| formula | system | functional | remark | log10 of the reaction rate per free site (s⁻¹) from the gas phase at 1 Torr and 100 °C | log10 of the reaction rate per free site (s⁻¹) from the gas phase at 1 Torr and 200 °C | log10 of the reaction rate per free site (s⁻¹) from the gas phase at 1 Torr and 300 °C | log10 of the reaction rate per free site (s⁻¹) from the gas phase at 1 Torr and 400 °C | log10 of the rate constant (s⁻¹) for reaction from the adsorbed state at 100 °C | log10 of the rate constant (s⁻¹) for reaction from the adsorbed state at 200 °C |
|---|---|---|---|---|---|---|---|---|---|
| low-cristobalite SiO2(101) carrying 4.9 NH2 per 100 Å² | reaction N-H* + WF6 → N-WF5* + HF (first ligand exchange), 1.63 nm² surface cell | transition-state theory on HSE06-D3(BJ)//r2SCAN+rVV10 with a ωB97M-V cluster correction | r2SCAN+rVV10 missed its lab check on barriers; the products lie above the transition state; the surface is metastable, as it has a lower form | 0.8 | 0.6 | 0.4 | 0.3 | 2.4 | 4.5 |